Simulation summary

| formula | space group | case | theory | result |
|---|---|---|---|---|
| GaInO2 (10-10) surface | #166 | 4.3 Å thick film | DFT (r2SCAN) | mean nearest-neighbour distance 2.004 Å; vertical distance between the film's topmost and bottommost nuclei 4.367 Å; minimum nearest-neighbour distance 1.867 Å |
| Co8N | Fm-3m | (111) surface, 8.2 Å film | DFT-PBEsol | mean nearest-neighbour distance 1.969 Å; vertical distance between the film's topmost and bottommost nuclei 6.114 Å; minimum nearest-neighbour distance 1.817 Å |
| Ga5YLa4 (101) surface | #123 | 7.2 Å thick film | DFT (r2SCAN) | mean nearest-neighbour distance 2.955 Å; vertical distance between the film's topmost and bottommost nuclei 5.862 Å; minimum nearest-neighbour distance 2.681 Å |
| InGe6Te8 | R-3 | sheet, 2 layers | r²SCAN+rVV10 | mean nearest-neighbour distance 2.696 Å; vertical height h between the lowest and highest atoms 9.097 Å; mean layer spacing 5.709 Å |
| rocksalt AgF (001) surface | - | 9.8 Å thick film | DFT-PBEsol | mean nearest-neighbour distance 2.305 Å; vertical distance between the film's topmost and bottommost nuclei 7.531 Å; minimum nearest-neighbour distance 2.264 Å |
| Au2GdSi2 (100) surface | #139 | 8.5 Å thick film | DFT-PBEsol | mean nearest-neighbour distance 2.550 Å; vertical distance between the film's topmost and bottommost nuclei 6.596 Å; minimum nearest-neighbour distance 2.319 Å |
| stannite Cu2CdGeSe4 | I-42m | (100) surface, 11.5 Å film | DFT (r2SCAN) | mean nearest-neighbour distance 2.375 Å; vertical distance between the film's topmost and bottommost nuclei 11.65 Å; minimum nearest-neighbour distance 2.251 Å |
| Ni3Sn-type InTi3 (10-10) surface | - | 15.2 Å thick film | DFT (r2SCAN) | mean nearest-neighbour distance 2.900 Å; vertical distance between the film's topmost and bottommost nuclei 13.74 Å; minimum nearest-neighbour distance 2.835 Å |
| Ir2LaGe2 (100) surface | #129 | 4.3 Å thick film | DFT (r2SCAN) | mean nearest-neighbour distance 2.562 Å; vertical distance between the film's topmost and bottommost nuclei 2.513 Å; minimum nearest-neighbour distance 2.436 Å |
| ZrRb2Cl4Br2 (010) surface | #12 | 3.6 Å thick film | hybrid DFT (HSE06) | mean nearest-neighbour distance 2.705 Å; vertical distance between the film's topmost and bottommost nuclei 3.433 Å; minimum nearest-neighbour distance 2.472 Å |
| Pt4Rh4Ru (100) surface | #139 | 12.2 Å thick film | DFT (r2SCAN) | mean nearest-neighbour distance 2.625 Å; vertical distance between the film's topmost and bottommost nuclei 10.75 Å; minimum nearest-neighbour distance 2.555 Å |
| CaB2C2 | I4/mcm | (100) surface, 5.3 Å film | hybrid DFT (HSE06) | mean nearest-neighbour distance 1.647 Å; vertical distance between the film's topmost and bottommost nuclei 4.245 Å; minimum nearest-neighbour distance 1.408 Å |
| alpha-Co (0001) surface | #194 | 17.9 Å thick film | DFT-PBEsol | mean nearest-neighbour distance 2.410 Å; vertical distance between the film's topmost and bottommost nuclei 15.78 Å; minimum nearest-neighbour distance 2.389 Å |
| NiSi (001) surface | #59 | 9.4 Å thick film | DFT (r2SCAN) | mean nearest-neighbour distance 2.338 Å; vertical distance between the film's topmost and bottommost nuclei 7.854 Å; minimum nearest-neighbour distance 2.334 Å |
| VK3O4 (100) surface | #121 | 13.9 Å thick film | hybrid DFT (HSE06) | mean nearest-neighbour distance 2.057 Å; vertical distance between the film's topmost and bottommost nuclei 12.55 Å; minimum nearest-neighbour distance 1.700 Å |
| V2Fe3Al | P4/mmm | (110) surface, 8.0 Å film | DFT-PBEsol | mean nearest-neighbour distance 2.347 Å; vertical distance between the film's topmost and bottommost nuclei 6.387 Å; minimum nearest-neighbour distance 2.236 Å |
| ScIrCoIn | F-43m | (110) surface, 8.9 Å film | DFT (r2SCAN) | mean nearest-neighbour distance 2.606 Å; vertical distance between the film's topmost and bottommost nuclei 7.363 Å; minimum nearest-neighbour distance 2.497 Å |
| Ag3NiHf2 (110) surface | #99 | 7.2 Å thick film | DFT-PBEsol | mean nearest-neighbour distance 2.701 Å; vertical distance between the film's topmost and bottommost nuclei 4.949 Å; minimum nearest-neighbour distance 2.525 Å |
| NpTe | Fm-3m | (110) surface, 12.9 Å film | DFT-PBEsol | mean nearest-neighbour distance 3.032 Å; vertical distance between the film's topmost and bottommost nuclei 11.28 Å; minimum nearest-neighbour distance 2.975 Å |
| Zr2PtNi2 | P4/mbm | (100) surface, 10.3 Å film | DFT (r2SCAN) | mean nearest-neighbour distance 2.534 Å; vertical distance between the film's topmost and bottommost nuclei 8.832 Å; minimum nearest-neighbour distance 2.401 Å |
| VTiO4 (010) surface | #11 | 11.0 Å thick film | hybrid DFT (HSE06) | mean nearest-neighbour distance 1.741 Å; vertical distance between the film's topmost and bottommost nuclei 9.803 Å; minimum nearest-neighbour distance 1.650 Å |
| Nb2Te3 (110) surface | #11 | 9.5 Å thick film | DFT (r2SCAN) | mean nearest-neighbour distance 2.691 Å; vertical distance between the film's topmost and bottommost nuclei 8.581 Å; minimum nearest-neighbour distance 2.617 Å |
| Bi2AgS3F (010) surface | #11 | 3.9 Å thick film | DFT (r2SCAN) | mean nearest-neighbour distance 2.369 Å; vertical distance between the film's topmost and bottommost nuclei 3.062 Å; minimum nearest-neighbour distance 2.172 Å |
| InMgBr3 (001) surface | #62 | 7.6 Å thick film | DFT (r2SCAN) | mean nearest-neighbour distance 2.726 Å; vertical distance between the film's topmost and bottommost nuclei 6.458 Å; minimum nearest-neighbour distance 2.617 Å |
| Al2Au3 (100) surface | #62 | 6.0 Å thick film | DFT (r2SCAN) | mean nearest-neighbour distance 2.508 Å; vertical distance between the film's topmost and bottommost nuclei 4.493 Å; minimum nearest-neighbour distance 2.474 Å |
| CsRbOsO4 | I-4 | (100) surface, 6.6 Å film | hybrid DFT (HSE06) | mean nearest-neighbour distance 2.063 Å; vertical distance between the film's topmost and bottommost nuclei 4.827 Å; minimum nearest-neighbour distance 1.757 Å |
| NiRh5Ir4 (110) surface | #123 | 5.7 Å thick film | DFT (r2SCAN) | mean nearest-neighbour distance 2.598 Å; vertical distance between the film's topmost and bottommost nuclei 3.704 Å; minimum nearest-neighbour distance 2.469 Å |
| AlBAs2 (100) surface | #115 | 5.5 Å thick film | DFT (r2SCAN) | mean nearest-neighbour distance 2.219 Å; vertical distance between the film's topmost and bottommost nuclei 4.485 Å; minimum nearest-neighbour distance 2.031 Å |
| IrNbMg2 (110) surface | #216 | 18.0 Å thick film | DFT (r2SCAN) | mean nearest-neighbour distance 2.691 Å; vertical distance between the film's topmost and bottommost nuclei 18.28 Å; minimum nearest-neighbour distance 2.548 Å |
| Sn2Co (100) surface | #140 | 6.3 Å thick film | DFT (r2SCAN) | mean nearest-neighbour distance 2.523 Å; vertical distance between the film's topmost and bottommost nuclei 5.128 Å; minimum nearest-neighbour distance 2.517 Å |
| CoCu3 | C2/m | (010) surface, 4.9 Å film | DFT (r2SCAN) | mean nearest-neighbour distance 2.421 Å; vertical distance between the film's topmost and bottommost nuclei 3.629 Å; minimum nearest-neighbour distance 2.347 Å |
| Cd4ZnS5 | Imm2 | (100) surface, 8.1 Å film | hybrid DFT (HSE06) | mean nearest-neighbour distance 2.418 Å; vertical distance between the film's topmost and bottommost nuclei 6.615 Å; minimum nearest-neighbour distance 2.272 Å |